Q: What does ωB97M-V//r²SCAN+rVV10 give for an inhibitor layer of CF3C2H4SH (bound by CF3C2H4SH + OH* → C3H4SF3* + H2O) on amorphous Al₂O₃ with 7.2 OH per 100 Å² of surface (surface cell area 1.11 nm²) (remark: r2SCAN+rVV10 missed its lab check on layers' densities and losses; one patch of a glass that a learned potential made; the full layer is unfavourable at 200 °C and 100 Pa; the slab has a lower form)?
A: The number of molecules per unit area at saturation (until sites run out or further molecules gain over 0.5 eV less than the first) is 2.7 molecules per nm².

Task: estimate the r²SCAN+rVV10 result for an inhibitor layer of butanoic acid (bound by nPrCOOH + OH* → C4H7O2* + H2O) on amorphous HfO₂ with 6.7 OH per 100 Å² of surface (surface cell area 1.19 nm²) (remark: this method missed its lab check on layers' densities and losses; one patch of a glass that a learned potential made).
Answer: number of molecules per unit area at saturation (until sites run out or further molecules gain over 1.0 eV less than the first) 5.0 molecules per nm²

Task: estimate the RPBE//r²SCAN+rVV10 result for an inhibitor layer of butanethiol (bound by BuSH → C4H9S* + ½ H2) on bare Cu(110) surface (surface cell area 1.08 nm²) (remark: r2SCAN+rVV10 missed its lab check on layers' densities and losses).
Answer: number of molecules per unit area at saturation (until sites run out or further molecules gain over 1.4 eV less than the first) 4.6 molecules per nm²

Q: What does r²SCAN+rVV10 give for an inhibitor layer of 1-hexene (bound by BuCHCH2 → C6H11* + ½ H2) on bare W(110) surface (surface cell area 1.48 nm²) (remark: this method missed its lab check on layers' densities and losses)?
A: The number of molecules per unit area at saturation (until sites run out or further molecules gain over 1.9 eV less than the first) is 3.4 molecules per nm².

Task: estimate the rev-vdW-DF2//r²SCAN+rVV10 result for an inhibitor layer of 1,2,4-triazole (bound by triazole + OH* → C2H2N3* + H2O) on methylated a-SiO₂ (SiOCH model) with 2.8 Si-CH₃ and 1.4 OH per nm² (surface cell area 1.45 nm²) (remark: r2SCAN+rVV10 missed its lab check on layers' densities and losses; another form might fill its gaps; one patch of a glass that a learned potential made; the slab may have a lower form; this layer may not form).
Answer: number of molecules per unit area at saturation (until sites run out or further molecules gain over 0.6 eV less than the first) 0.7 molecules per nm²

Task: estimate the optB88-vdW//r²SCAN+rVV10 result for an inhibitor layer of pyrrole (bound by pyrrole → C4H4N* + ½ H2) on bare Mo(110) surface (surface cell area 1.54 nm²) (remark: r2SCAN+rVV10 missed its lab check on layers' densities and losses; the full layer is unfavourable at 200 °C and 100 Pa).
Answer: number of molecules per unit area at saturation (until sites run out or further molecules gain over 2.0 eV less than the first) 5.2 molecules per nm²

Q: What does rev-vdW-DF2//r²SCAN+rVV10 give for an inhibitor layer of trimethoxy(propyl)silane (bound by Si(nPr)(OMe)3 + H* → SiC5H13O2* + CH4O) on TiN(111) covered by a complete O layer continuing the N sublattice, with H on one third of the O atoms (surface cell area 1.62 nm²) (remark: r2SCAN+rVV10 missed its lab check on layers' densities and losses)?
A: The number of molecules per unit area at saturation (until sites run out or further molecules gain over 0.5 eV less than the first) is 1.8 molecules per nm².

Q: What does rev-vdW-DF2//r²SCAN+rVV10 give for an inhibitor layer of trichloro(propyl)silane (bound by Si(nPr)Cl3 + H* → SiC3H7Cl2* + HCl) on amorphous Si3N4 with 4.3 NH2 and 4.3 NH per nm² (1.16 nm² cell) (remark: r2SCAN+rVV10 missed its lab check on layers' densities and losses; one patch of a glass that a learned potential made; sensitive to the site; the slab has a lower form)?
A: The number of molecules per unit area at saturation (until sites run out or further molecules gain over 0.8 eV less than the first) is 2.6 molecules per nm².

Q: What does optB88-vdW//r²SCAN+rVV10 give for an inhibitor layer of methanethiol (bound by MeSH → CH3S* + ½ H2) on bare Ru(0001) surface (surface cell area 1.57 nm²) (remark: r2SCAN+rVV10 missed its lab check on layers' densities and losses)?
A: The number of molecules per unit area at saturation (until sites run out or further molecules gain over 1.8 eV less than the first) is 6.3 molecules per nm².